Calculated properties

We ran DFT (r2SCAN) on the (0 0 1) surface plane of NaAgBeSiS4 in I-4 and found that its surface energy σ is 0.5 J/m2.